Computed values

technetium–barium neutral-atom pair in isolation, lowest electronic state found, relative to the separate atoms
functional: scalar-relativistic Hartree-Fock
remark: not checked against measurements
interaction energy (1.4 Å apart): 51.32 eV
interaction energy (1.5 Å apart): 33.85 eV
interaction energy (1.6 Å apart): 22.55 eV
interaction energy (1.8 Å apart): 10.45 eV
interaction energy (2 Å apart): 5.205 eV
interaction energy (2.2 Å apart): 3.001 eV

an isolated pair of neutral Co and Pd atoms, lowest electronic state found, relative to the separate atoms
functional: scalar-relativistic CCSD(T)
remark: not checked against measurements
interaction energy (1.3 Å apart): 28.45 eV
interaction energy (1.4 Å apart): 17.65 eV
interaction energy (1.8 Å apart): 0.791 eV
interaction energy (2 Å apart): -1.071 eV

selenium–indium neutral-atom pair in isolation, lowest electronic state found, relative to the separate atoms
functional: scalar-relativistic Hartree-Fock
remark: not checked against measurements
interaction energy (0.8 Å apart): 504.6 eV
interaction energy (0.9 Å apart): 308.6 eV
interaction energy (1 Å apart): 190.4 eV
interaction energy (1.1 Å apart): 120.1 eV
interaction energy (1.2 Å apart): 77.39 eV
interaction energy (1.3 Å apart): 50.60 eV

hydrogen–cadmium neutral-atom pair in isolation, lowest electronic state found, relative to the separate atoms
functional: scalar-relativistic LDA
remark: not checked against measurements
interaction energy (0.05 Å apart): 9011.8 eV
interaction energy (0.07 Å apart): 5628.6 eV
interaction energy (0.1 Å apart): 3274.2 eV
interaction energy (0.125 Å apart): 2262.2 eV
interaction energy (0.15 Å apart): 1643.8 eV
interaction energy (0.2 Å apart): 971.6 eV

germanium–rubidium neutral-atom pair in isolation, lowest electronic state found, relative to the separate atoms
functional: scalar-relativistic ωB97M-V
remark: not checked against measurements
interaction energy (0.3 Å apart): 7680.0 eV
interaction energy (0.35 Å apart): 5152.7 eV
interaction energy (0.4 Å apart): 3604.1 eV
interaction energy (0.45 Å apart): 2569.1 eV
interaction energy (0.5 Å apart): 1883.8 eV
interaction energy (0.6 Å apart): 1072.1 eV

nitrogen–barium neutral-atom pair in isolation, lowest electronic state found, relative to the separate atoms
functional: scalar-relativistic Hartree-Fock
remark: not checked against measurements
interaction energy (0.2 Å apart): 7183.9 eV
interaction energy (0.25 Å apart): 4430.4 eV
interaction energy (0.3 Å apart): 2926.3 eV
interaction energy (0.35 Å apart): 2042.3 eV
interaction energy (0.4 Å apart): 1470.4 eV
interaction energy (0.45 Å apart): 1073.3 eV

rhodium–lead neutral-atom pair in isolation, lowest electronic state found, relative to the separate atoms
functional: scalar-relativistic CCSD(T)
remark: not checked against measurements
interaction energy (0.8 Å apart): 791.5 eV
interaction energy (0.9 Å apart): 486.1 eV
interaction energy (1 Å apart): 308.8 eV

rhodium–bismuth neutral-atom pair in isolation, lowest electronic state found, relative to the separate atoms
functional: scalar-relativistic PBE0
remark: not checked against measurements
interaction energy (0.9 Å apart): 498.9 eV
interaction energy (1 Å apart): 317.7 eV
interaction energy (1.1 Å apart): 206.0 eV